Simulation summary

According to r2SCAN+rVV10, Na2BaO2 (space group P-3m1) has a ρ of 4.31 g cm⁻³, an energy above the convex hull of competing phases of 6 meV atom⁻¹ and a cohesive energy E_c of 3.99 eV/atom.
At the r2SCAN+rVV10 level, BaRh3IrAl4 (space group P4/nmm) shows a ρ of 8.10 g cm⁻³, a cohesive energy E_c of 5.65 eV/atom and a DOS at E_F of 0.242 per eV per atom.
At the r²SCAN level, Sc5Ti4N7 (space group C2/m) shows a ρ of 4.45 g cm⁻³, an energy above the convex hull of competing phases of 36 meV atom⁻¹, a cohesive energy E_c of 6.40 eV/atom and a DOS at E_F of 0.40 per eV per atom.
At the r2SCAN+D4 level, NbTe2 (space group R-3c) shows a ρ of 6.68 g cm⁻³, an energy above the convex hull of competing phases of 45 meV atom⁻¹ and a DOS at E_F of 0.51 per eV per atom. Measurements on NbTe2 (C2/m) find a density of 7.6 g/cm³.
According to r²SCAN, Rb4BaCa3Zr2O10 (space group C2) has a ρ of 4.82 g cm⁻³, an energy above the convex hull of competing phases of 54 meV atom⁻¹ and a cohesive energy E_c of 5.35 eV/atom.
At the r²SCAN level, FeCo2BeSi2 (space group Cmmm) shows a ρ of 6.78 g cm⁻³, an energy above the convex hull of competing phases of 67 meV atom⁻¹, a cohesive energy E_c of 4.90 eV/atom and a DOS at E_F of 0.21 per eV per atom.
At the r²SCAN level, Ni2CuZn (space group Pmma) shows a ρ of 9.09 g cm⁻³, an energy above the convex hull of competing phases of 30 meV atom⁻¹, a cohesive energy E_c of 3.76 eV/atom and a DOS at E_F of 0.75 per eV per atom.
At the r2SCAN+rVV10 level, Rb2HgCd2Te4 (space group I222) shows a ρ of 5.65 g cm⁻³, an energy above the convex hull of competing phases of 12 meV atom⁻¹ and a cohesive energy E_c of 2.41 eV/atom.
According to r²SCAN, Li2HgSiO4 (space group Pmn2_1) has a ρ of 5.70 g cm⁻³, an energy above the convex hull of competing phases of 13 meV atom⁻¹ and a cohesive energy E_c of 4.59 eV/atom.
According to r²SCAN, Zr3WRe5 (space group R-3) has a ρ of 14.57 g cm⁻³, an energy above the convex hull of competing phases of 5 meV atom⁻¹, a cohesive energy E_c of 7.34 eV/atom and a DOS at E_F of 0.83 per eV per atom.
At the r2SCAN+rVV10 level, GdIn6GaSe20 (space group P2) shows a ρ of 5.21 g cm⁻³, an energy above the convex hull of competing phases of 84 meV atom⁻¹ and a cohesive energy E_c of 3.30 eV/atom.
At the r2SCAN+rVV10 level, BaB4 (space group I4/mmm) shows a ρ of 4.39 g cm⁻³, an energy above the convex hull of competing phases of 64 meV atom⁻¹, a cohesive energy E_c of 5.90 eV/atom and a DOS at E_F of 0.05 per eV per atom.
At the r2SCAN+rVV10 level, Ag2ZrCl6 (space group P4_2/mnm) shows a ρ of 3.83 g cm⁻³, an energy above the convex hull of competing phases of 11 meV atom⁻¹ and a cohesive energy E_c of 3.74 eV/atom.
At the r2SCAN+rVV10 level, half-Heusler MnPtBi shows a ρ of 11.88 g cm⁻³, an energy above the convex hull of competing phases of 131 meV atom⁻¹, a cohesive energy E_c of 4.42 eV/atom and a DOS at E_F of 0.29 per eV per atom.
According to r2SCAN+rVV10, SrGaPO (space group R3m) has a ρ of 4.31 g cm⁻³, an energy above the convex hull of competing phases of 20 meV atom⁻¹ and a cohesive energy E_c of 4.66 eV/atom.
At the r²SCAN level, MoFeGe (space group F-43m) shows a ρ of 8.58 g cm⁻³, an energy above the convex hull of competing phases of 70 meV atom⁻¹ and a cohesive energy E_c of 4.77 eV/atom.
At the r2SCAN+rVV10 level, NaBiTeS (space group F-43m) shows a ρ of 5.94 g cm⁻³, an energy above the convex hull of competing phases of 27 meV atom⁻¹ and a cohesive energy E_c of 3.06 eV/atom.
At the r²SCAN level, BaNb2O6 (space group Pbam) shows a ρ of 5.57 g cm⁻³, an energy above the convex hull of competing phases of -51 meV atom⁻¹ and a cohesive energy E_c of 6.67 eV/atom. Experimentally, BaNb2O6 (orthorhombic) has a density of 5.44 g/cm³ (298 K).
At the r²SCAN level, CuBe2P2N5 (space group Cmc2_1) shows a ρ of 4.16 g cm⁻³, an energy above the convex hull of competing phases of 112 meV atom⁻¹ and a cohesive energy E_c of 4.97 eV/atom.
At the r2SCAN+rVV10 level, Tl4SrTeSe2 (space group I4/mcm) shows a ρ of 8.11 g cm⁻³, an energy above the convex hull of competing phases of 32 meV atom⁻¹ and a cohesive energy E_c of 3.26 eV/atom.
According to r²SCAN, IrMo2O6 (space group P4_2/mnm) has a ρ of 8.09 g cm⁻³, a cohesive energy E_c of 5.64 eV/atom and a DOS at E_F of 0.224 per eV per atom.
According to r²SCAN, Mo36N19 (space group Cm) has a ρ of 9.47 g cm⁻³, an energy above the convex hull of competing phases of 20 meV atom⁻¹, a cohesive energy E_c of 5.70 eV/atom and a DOS at E_F of 0.42 per eV per atom.
At the r²SCAN level, Cu3Fe3Ga2Te8 (space group P-4) shows a ρ of 5.79 g cm⁻³, an energy above the convex hull of competing phases of 71 meV atom⁻¹, a cohesive energy E_c of 3.27 eV/atom and a DOS at E_F of 0.46 per eV per atom.
At the r2SCANh level, Zn26PdO27 (space group I4/mmm) shows a ρ of 7.07 g cm⁻³ and an energy above the convex hull of competing phases of 125 meV atom⁻¹.